First-principles data

Compound, Space group, Case, Theory, Remark, Theoretical Eg [eV], experiment
rhombohedral Mn2NiMoO6, "R3, No. 146", under an applied pressure of 4 GPa, DFT-r2SCAN, doubtful, 0.00, -
hexagonal YScCTe, "P63mc, No. 186", -, DFT-r2SCAN, -, 0.00, -
cubic TaRh, "Pm-3m, No. 221", in the ScRh lattice, HISS, -, 0.00, "unstrained TaRh (phase not stated): band gap = 0 eV (a metal, no gap)"
corundum-type Mg4Ta2O9, P-3c1, -0.75% biaxial strain in the (0001) plane, DFT-HSE06, -, 6.05, -
SO3, P6322, -, DFT-HSE06, -, 0.90, -
monoclinic RuAlC, "P21/m, No. 11", -, DFT-PBEsol, -, 0.00, -
trigonal Sn4TeS7, "P3m1, No. 156", -, HISS, -, 1.69, -
trigonal RbKNaSb, "P-3m1, No. 164", -, DSH+SOC, -, 1.14, -
tetragonal RuPtAg2Al4, "P4mm, No. 99", -, DFT-HSE06, -, 0.00, -
LaMn2SiN, Cmcm, -1.5% uniaxial strain along [100], DFT-HSE06, doubtful: the gap is so narrow that the bands may be crossed or inverted, 0.10, -
trigonal Eu2CuH6, "P-3m1, No. 164", -, DFT-r2SCAN, -, 0.00, -
MnRhP, P-62m, -, HSE12s, -, 0.00, -
orthorhombic Cs2Rb2NiPdSe4, "Pmm2, No. 25", -, BLYP, -, 0.34, -
beta-CuCNS, "R3m, No. 160", uniaxially strained by +0.8% along [11-20], DFT-HSE06, -, 3.54, "CuCNS (β, R3m): optical gap = 3.6 eV (p-type, absorption edge at 345 nm, diffuse reflectance)"
trigonal Cr6SnSi, "P-3, No. 147", -, DFT (LDA), -, 0.00, -
Zn3SeTe2, I-4m2, -, DFT-HSE06, -, 2.08, -
tetragonal RbAuC2, "P42/mmc, No. 131", -, DFT-HSE06, doubtful: two programs disagree under PBEsol, 3.14, -
monoclinic C8H20AuF6N4P, "C2/m, No. 12", under an applied pressure of 2 GPa, r2SCAN-L, -, 3.53, -
orthorhombic PbSr2RhO5, "Immm, No. 71", -, OFR2, -, 0.00, -
monoclinic Pd3Si4, "C2/m, No. 12", -, PBEsol+DMFT, -, 0.00, -
tetragonal carbon diselenide, "P42/mnm, No. 136", "p = 0.5 GPa, P41212 before relaxation", rVV10, -, 1.39, -
SrSnO3, Imma, "+3.6% uniaxial strain along [010], other dimensions held", evGW0@r2SCAN, -, 3.50, "unstrained SrSnO3 (orthorhombic, Pnma): optical gap = 3.88 eV (powder, UV-Vis reflectance)"
monoclinic MgAgAlSe3, "Cm, No. 8", ordered Cm structure with 71% unlike-atom pairs, B1WC, -, 1.78, -
monoclinic Ga3AlAs4, "Cm, No. 8", -, DFT (LDA), -, 0.63, "Ga0.75Al0.25As (alloy, F-43m): band gap = 1.81 eV (film, 300 K, direct, reflectivity)"